DFT results

Compound & Symmetry & Case & Theory & Result \\
\hline
AlNaSe$_3$SnTe & P1 & at 4 GPa & DFT (r2SCAN) & calculated band gap E$_g$ 2.1 eV \\
AsCdISr & R$\bar{3}$m & biaxial ε$_∥$ = -2%, (0001) plane & r2SCAN+D3(BJ) & volume per atom 31 Å^3/atom \\
GeTi & P$\bar{6}$m2 & with the lattice vectors of SnGe & r2SCAN+rVV10 & average DOS within approximately ±0.2 eV of the Fermi level 0.688 states/eV per atom; spin polarization near E$_F$ 98.14 %; highest spin moment of any atom 0.598 Bohr magnetons \\
Ag$_3$Sb & Pmmn & biaxial ε$_∥$ = +1.5%, (010) plane & PET-OMat-S (machine-learned potential) & energy relative to the unstrained structure 2.196 meV per atom; ⟨σ$_∥$⟩ (tension positive) 1.230 GPa \\
Na$_2$PSe$_4$Tl & I$\bar{4}$2m & at 4 GPa & AK13 & ε$_∞$ (isotropic average) 4.990; zero-frequency electronic refractive index (directional average) 2.234; birefringence Δn (n$_e$ − n$_o$) 0.109 \\
ordered AlP$_{0.25}$As$_{0.75}$ & P3m1 & with the lattice vectors of Ga$_4$PAs$_3$ & BEEF-vdW & calculated band gap E$_g$ 1.8 eV \\
Ge$_4$VW & C2/m & - & optB88-vdW & average DOS within approximately ±0.4 eV of the Fermi level 0.405 states/eV per atom \\
MgNScZr$_2$ & P4/mmm & - & DFT-PBEsol & average DOS within approximately ±0.2 eV of the Fermi level 0.479 states/eV per atom; G$_{VRH}$ 81.63 GPa; Young's modulus (Voigt–Reuss–Hill average) 200.3 GPa; elastic stiffness coefficient c$_{11}$ 256.2 GPa; elastic stiffness coefficient c$_{12}$ 73.85 GPa; elastic stiffness coefficient c$_{13}$ 61.21 GPa \\
RuPdCuGa & Pmmm & - & DFT (r2SCAN) & electron-phonon interaction constant lambda 0.310; electronic mean free path at T = 300 K 7.629 nm \\
Au$_2$GeY$_3$ & P4/mmm & - & DFT-PBEsol & mass density 9.127 g cm⁻³; average nearest-neighbour interatomic distance 3.061 Å; a-axis lattice constant 3.544 Å; cell length c 10.62 Å; average Ge-site bond length (8 nearest neighbors) 3.049 Å \\
ordered Mg$_3$Ga$_{0.5}$Al$_{0.5}$ & Amm2 & - & DFT-PBEsol & calculated band gap E$_g$ 0.0 eV \\
BaIn$_2$Y & P4/mmm & - & DFT-PBEsol & lowest Γ-point phonon frequency excluding acoustic modes (imaginary reported as negative) 70.63 1/cm \\
davemaoite (calcium metasilicate) & Pm$\bar{3}$m & - & hybrid DFT (HSE06) & calculated band gap E$_g$ 5.8 eV \\
MnCo2Sn & Fm-3m & -1.5% biaxial strain in the (001) plane & PBEsol+DMFT & max. long-lived d moment (PM state) 3.522 Bohr magnetons; instantaneous d-shell moment (maximum over sites) 3.678 Bohr magnetons \\
Ir2Ag5 & C2/m & - & hybrid DFT (HSE06) & formation energy from the elements 0.4 eV atom⁻¹ \\
AlPd2Cu & Fm-3m & - & DFT-PBEsol & average DOS within approximately ±0.2 eV of the Fermi level 0.422 states/eV per atom; mean carrier speed at the Fermi energy 7.141 10⁵ m/s \\